Calculated properties

## zinc-blende GaAs (F-43m), Si on Ga's site next to a vacancy of As, charge +1, spin 1/2, about Cs symmetry, nucleus: Ga with 3 As at 2.49 to 2.59 Å, 3.73 Å from the atom with the most spin, mean of 2 alike
HSE06 results
remark: this charge is never the stable one; the isotropic part lacks core polarization
⁶⁹Ga principal hyperfine coupling constant (smallest in magnitude): 254 MHz
gallium-69 hyperfine parameter along the principal axis of second-strongest coupling: 260 MHz
⁶⁹Ga A-tensor eigenvalue of largest magnitude: 285 MHz

## wurtzite GaN, Rhᵢ defect, charge +1, spin 1, about C3v symmetry, nucleus: Ga with 4 N at 1.92 to 2.02 Å and 1 Rh at 2.60 Å, 2.6 Å from the atom with the most spin, mean of 3 alike
HSE06 results
remark: the isotropic part lacks core polarization
⁶⁹Ga principal hyperfine coupling constant (smallest in magnitude): -5.82 MHz
gallium-69 hyperfine parameter along the principal axis of second-strongest coupling: -6.19 MHz
⁶⁹Ga A-tensor eigenvalue of largest magnitude: -7.41 MHz

## rock-salt MgO, nearest-neighbor Ga_Mg–Ti_Mg pair, charge -1, spin 1, about C2v symmetry, nucleus: Ga with 6 O at 2.18 to 2.43 Å, part of the defect, 2.74 Å from the atom with the most spin
HSE06 results
remark: the isotropic part lacks core polarization
⁶⁹Ga principal hyperfine coupling constant (smallest in magnitude): -349 MHz
gallium-69 hyperfine parameter along the principal axis of second-strongest coupling: -354 MHz
⁶⁹Ga A-tensor eigenvalue of largest magnitude: -358 MHz

## zinc-blende GaP, Pt_Ga defect, charge +1, spin 1, about Cs symmetry, nucleus: Ga with 4 P at 2.35 to 2.38 Å, 3.9 Å from the atom with the most spin
HSE06 results
remark: the ground state is unsure; the isotropic part lacks core polarization
⁶⁹Ga principal hyperfine coupling constant (smallest in magnitude): 26.6 MHz
gallium-69 hyperfine parameter along the principal axis of second-strongest coupling: 27.1 MHz
⁶⁹Ga A-tensor eigenvalue of largest magnitude: 38.6 MHz

## β-Ga₂O₃ (C2/m), nearest-neighbor Ca_Ga–Ge_Ga pair, charge +1, spin 1/2, on the Ga site with 4 O at a mean 1.84 Å and the Ga site with 6 O at a mean 2.00 Å, about C1 symmetry, nucleus: Ga with 4 O at 1.81 to 1.91 Å, 1.91 Å from the atom with the most spin
HSE06 results
remark: the isotropic part lacks core polarization
⁶⁹Ga principal hyperfine coupling constant (smallest in magnitude): -69.9 MHz
gallium-69 hyperfine parameter along the principal axis of second-strongest coupling: -74.4 MHz
⁶⁹Ga A-tensor eigenvalue of largest magnitude: -76.6 MHz